Q: What does LDA (VWN) give for NaBa2O6Br (Fm-3m, cubic)?
A: The calculated electronic band gap is 0.72 eV.

Q: What does MACE-MPA-0 (machine-learned potential) give for LaScOS2 (P4/nmm)?
A: The volume is 20.5 Å³/atom.

Q: What does r²SCAN give for MoSSe (Pm, monoclinic)?
A: The calculated direct band gap is 1.228 eV.

Task: estimate the HSE06 result for LiNbCoAl (F-43m, cubic) (-2.4% axial strain along [110] at fixed cross-section).
Answer: mean nearest-neighbor separation 2.503 angstrom, minimum first-shell distance around Co 2.500 angstrom and d_max from Co to its first coordination shell 2.552 angstrom

Task: estimate the HSE06 result for PtAuPb2 (P-3m1, trigonal).
Answer: volume 23.8 Å³/atom

Task: estimate the PBEsol+SOC result for CaPt6B2 (P6/mmm, hexagonal) (at 3 GPa).
Answer: average DOS within approximately ±0.2 eV of the Fermi level 0.307 states/eV per atom

Q: What does HSE06 give for Rb3CrTe4 (I-43m)?
A: The calculated electronic band gap is 0.00 eV.

Q: What does DD-RSH-CAM give for CSe2 (P42/mnm, tetragonal) (at 1 GPa)?
A: The calculated direct band gap is 3.586 eV.

Q: What does PBEsol give for Mg4Ag2Au4InGa (P2/m, monoclinic)?
A: The volume is 17.5 Å³/atom.

Q: What does r²SCAN give for Fe5Co2Ni5 (C2/m) (+2.25% shear strain between [010] and [001])?
A: The mean nearest-neighbor separation is 2.436 angstrom, the minimum first-shell distance around Co is 2.410 angstrom and the d_max from Co to its first coordination shell is 2.604 angstrom.

Q: What does MACE-MPA-0 (machine-learned potential) give for Y8FeSb3Te4 (R-3m, rhombohedral) (remark: without LO-TO splitting)?
A: The highest Γ-point phonon frequency is 167 cm-1.

Task: estimate the AM05 result for Ni5ZnAl2 (Cmmm) (remark: doubtful: it includes the strain energy of another functional's geometry).
Answer: heat of formation -0.50 eV per atom